Calculated properties

Compound, Symmetry, System, Theory, Remark, Result
alpha-aluminum oxide, No. 167, "oxygen-site sulfur (S_O), charge +1, spin 1/2, about C2 symmetry, nucleus: Al with 5 O at 1.77 to 2.06 Å and 1 S at 2.13 Å, 2.13 Å from the atom with the most spin, mean of 2 alike", r2SCAN on HSE06 geometries, this charge is never the stable one, aluminum-27 nuclear quadrupole coupling eQV_zz/h -10.0 MHz; spin density integrated over the atom's Voronoi cell -0.004 electrons
aluminum nitride, -, "calcium-magnesium pair (Ca_Al–Mg_Al), charge -1, spin 1/2, about Cs symmetry, nucleus: Al with 4 N at 1.86 to 1.89 Å, 1.86 Å from the atom with the most spin, mean of 2 alike", hybrid DFT (HSE06), -, aluminum-27 nuclear quadrupole coupling eQV_zz/h -4.13 MHz; η_Q 0.76; spin density integrated over the atom's Voronoi cell -0.002 electrons; site-projected net spin of s character (PAW sphere) -0.003 electrons; p contribution to the site's PAW-sphere spin magnetisation -0.006 electrons; atomic d spin population ρ_d (PAW sphere) 0.004 electrons